compound	symmetry	theory	result
LaNi3Cu	Imma	r2SCAN meta-GGA	La 5d partial density of states at the Fermi level per eV per La atom 0.26; La 4f partial density of states at the Fermi level per eV per La atom 0.041; Ni 3d partial density of states at the Fermi level per eV per Ni atom 0.66; Cu 3d partial density of states at the Fermi level per eV per Cu atom 0.14
La2CoCuGe4	Amm2	r2SCAN meta-GGA	La 5d partial density of states at the Fermi level per eV per La atom 0.43; La 4f partial density of states at the Fermi level per eV per La atom 0.090; Co 3d partial density of states at the Fermi level per eV per Co atom 0.90; Cu 3d partial density of states at the Fermi level per eV per Cu atom 0.11; Ge 4s partial density of states at the Fermi level per eV per Ge atom 0.037; Ge 4p partial density of states at the Fermi level per eV per Ge atom 0.24
Ca3RhSn	Fmmm	r2SCAN meta-GGA	Ca 3d partial density of states at the Fermi level per eV per Ca atom 0.21; Rh 4d partial density of states at the Fermi level per eV per Rh atom 0.17; Sn 5s partial density of states at the Fermi level per eV per Sn atom 0.014; Sn 5p partial density of states at the Fermi level per eV per Sn atom 0.36
Sc3OsO	Cmcm	r2SCAN meta-GGA	Sc 3d partial density of states at the Fermi level per eV per Sc atom 0.81; Os 5d partial density of states at the Fermi level per eV per Os atom 0.27; O 2p partial density of states at the Fermi level per eV per O atom 0.030
Sr8PtAg2	C2/m	r2SCAN meta-GGA	Sr 4d partial density of states at the Fermi level per eV per Sr atom 0.70; Pt 5d partial density of states at the Fermi level per eV per Pt atom 0.057; Ag 4d partial density of states at the Fermi level per eV per Ag atom 0.023
ScTiPdPt	F-43m	r2SCAN meta-GGA	Sc 3d partial density of states at the Fermi level per eV per Sc atom 0.67; Ti 3d partial density of states at the Fermi level per eV per Ti atom 2.02; Pd 4d partial density of states at the Fermi level per eV per Pd atom 0.32; Pt 5d partial density of states at the Fermi level per eV per Pt atom 0.32
CaNi4Ga2	P4_2/mnm	r2SCAN meta-GGA	Ca 3d partial density of states at the Fermi level per eV per Ca atom 0.23; Ni 3d partial density of states at the Fermi level per eV per Ni atom 0.68; Ga 4s partial density of states at the Fermi level per eV per Ga atom 0.081; Ga 4p partial density of states at the Fermi level per eV per Ga atom 0.32
Sc2Hf3TiN6	C2/m	r2SCAN meta-GGA	Sc 3d partial density of states at the Fermi level per eV per Sc atom 0.30; Hf 5d partial density of states at the Fermi level per eV per Hf atom 0.32; Ti 3d partial density of states at the Fermi level per eV per Ti atom 1.15; N 2p partial density of states at the Fermi level per eV per N atom 0.073
Sc5HfGa6	Immm	r2SCAN meta-GGA	Sc 3d partial density of states at the Fermi level per eV per Sc atom 0.57; Hf 5d partial density of states at the Fermi level per eV per Hf atom 0.77; Ga 4s partial density of states at the Fermi level per eV per Ga atom 0.057; Ga 4p partial density of states at the Fermi level per eV per Ga atom 0.14
MgPd2Ag	P4/mmm	r2SCAN meta-GGA	Pd 4d partial density of states at the Fermi level per eV per Pd atom 0.15; Ag 4d partial density of states at the Fermi level per eV per Ag atom 0.041
LaPdIn2	Cmcm	r2SCAN meta-GGA	La 5d partial density of states at the Fermi level per eV per La atom 1.27; La 4f partial density of states at the Fermi level per eV per La atom 0.081; Pd 4d partial density of states at the Fermi level per eV per Pd atom 0.17; In 5s partial density of states at the Fermi level per eV per In atom 0.081; In 5p partial density of states at the Fermi level per eV per In atom 0.60
Zr3TlS	Cmcm	r2SCAN meta-GGA	Zr 4d partial density of states at the Fermi level per eV per Zr atom 0.92; Tl 6s partial density of states at the Fermi level per eV per Tl atom 0.018; Tl 6p partial density of states at the Fermi level per eV per Tl atom 0.21; S 3p partial density of states at the Fermi level per eV per S atom 0.048
Sc5TiIn6	Immm	r2SCAN meta-GGA	Sc 3d partial density of states at the Fermi level per eV per Sc atom 0.76; Ti 3d partial density of states at the Fermi level per eV per Ti atom 0.50; In 5s partial density of states at the Fermi level per eV per In atom 0.023; In 5p partial density of states at the Fermi level per eV per In atom 0.16
Sc4Pt5Ag	P4/mmm	r2SCAN meta-GGA	Sc 3d partial density of states at the Fermi level per eV per Sc atom 0.39; Pt 5d partial density of states at the Fermi level per eV per Pt atom 0.15; Ag 4d partial density of states at the Fermi level per eV per Ag atom 0.021
La5N4F	Immm	r2SCAN meta-GGA	La 5d partial density of states at the Fermi level per eV per La atom 0.39; La 4f partial density of states at the Fermi level per eV per La atom 0.064; N 2p partial density of states at the Fermi level per eV per N atom 0.053; F 2p partial density of states at the Fermi level per eV per F atom 0.014
Ti6VSn	Amm2	r2SCAN meta-GGA	Ti 3d partial density of states at the Fermi level per eV per Ti atom 0.97; V 3d partial density of states at the Fermi level per eV per V atom 0.45; Sn 5s partial density of states at the Fermi level per eV per Sn atom 0.010; Sn 5p partial density of states at the Fermi level per eV per Sn atom 0.13